1. trigonal ZrCu2P2 (#164): DFT-r2SCAN reflectance dip wavelength 650 nm, reflectance R(λ_dip) 43 %